monoclinic PbCeI6 [C2/c]
functional: r2SCAN+rVV10
⟨q_Bader⟩(Pb): 1.00 e
⟨q_Bader⟩(Ce): 1.85 e
⟨q_Bader⟩(I): -0.47 e

orthorhombic Ba3Ca [Immm]
functional: r2SCAN meta-GGA
occupation n_5p per Ba atom: 6.0
band center ε_5p − E_F of occupied Ba states: -14.61 eV

orthorhombic Ag4Au3Zn4 [Imm2]
functional: r2SCAN meta-GGA
enthalpy of formation: -0.1 eV per atom

Sc2Fe3Cu [P63/mmc]
functional: r2SCAN meta-GGA
magnetization: 0.73 T
spin polarization P at the Fermi energy: -45 %

La3SbPN [P21/m]
functional: r2SCAN+rVV10
shortest La–N distance: 2.24 Å
shortest La–P distance: 2.86 Å
shortest La–Sb distance: 3.23 Å

rhombohedral LaAuS [R-3m]
functional: r2SCAN+rVV10
occupation n_5d per La atom: 1.8
occupation n_4f per La atom: 0.2
band center ε_4f − E_F of occupied La states: -2.80 eV
occupation n_5d per Au atom: 9.7
band center ε_5d − E_F of occupied Au states: -4.47 eV
occupation n_3p per S atom: 4.6

orthorhombic MoCo2B4 [Immm]
functional: r2SCAN meta-GGA
B_0: 322 GPa

trigonal RbTbGeBr6 [P312]
functional: r2SCAN+rVV10
enthalpy of formation: -1.6 eV per atom

Yb2ZnS4 [Pnma]
functional: r2SCAN meta-GGA
DOS(E_F) (with SOC): 0.40 per eV per atom

triclinic Al2O3 (alumina) [P1]
functional: r2SCAN meta-GGA
⟨q_Bader⟩(Al): 2.58 e
⟨q_Bader⟩(O): -1.72 e

tetragonal ZrNi5Sb [P4/mmm]
functional: r2SCAN meta-GGA
interband ε_2 at 0.5 eV: 37
interband ε_2 at 0.75 eV: 65
interband ε_2 at 1 eV: 41
interband ε_2 at 1.25 eV: 35
interband ε_2 at 1.5 eV: 43
interband ε_2 at 2 eV: 38

monoclinic CuAlTeSe [Cc]
functional: r2SCAN meta-GGA
shortest Al–Se distance: 2.42 Å
shortest Cu–Se distance: 2.43 Å
shortest Cu–Te distance: 2.57 Å

tetragonal Ca2BiF [P4/nmm]
functional: r2SCAN meta-GGA
B_0: 48 GPa

triclinic C8H8Cu3Na2O16 [P-1]
functional: r2SCAN+rVV10
shortest H–C distance: 1.10 Å
shortest C–O distance: 1.24 Å
shortest Cu–O distance: 1.94 Å
shortest Na–O distance: 2.29 Å

monoclinic lutetium oxide [C2/m]
functional: r2SCAN meta-GGA
energy offset between the first and second valence bands: 0.00 eV

rhombohedral Cs4La3PuTe8 [R-3m]
functional: r2SCAN+rVV10 shifted to the HSE06 gap
calculated excess of the optical onset over the energy gap: 0.23 eV
direct optical absorption onset E_onset at 10 μm⁻¹: 3.35 eV
coefficient of direct absorption for 589 nm light: 0.45 per μm
ideal solar cell efficiency for a 0.5 μm thick absorber with direct absorption only: 14.3 %